DFT results

When Sr6MgIn5 in Immm is calculated with r²SCAN (remark: metallic, and in good metals electrons carry most of the heat), the B/G is 1.64, the longitudinal wave speed c_L is 3.36 km s⁻¹, the transverse speed of sound is 1.95 km s⁻¹, the average elastic wave velocity v_m is 2.17 km s⁻¹, the Debye temperature is 200 K and the theoretical minimum κ_L is 0.39 W/(m K).
When Sc4O5 in I4/m is calculated with r²SCAN, the bulk modulus is 171 GPa.
When CaY2Au6 in P6/mmm is calculated with r²SCAN, the average atomic basin volume of calcium from Bader analysis is 13.4 Å3, the average atomic basin volume of yttrium from Bader analysis is 15.5 Å3 and the average atomic basin volume of gold from Bader analysis is 25.5 Å3.
When Sm5Rh4 in Pnma is calculated with r²SCAN, the Sm 5d partial density of states at the Fermi level per eV per Sm atom is 0.45 and the Rh 4d partial density of states at the Fermi level per eV per Rh atom is 0.19.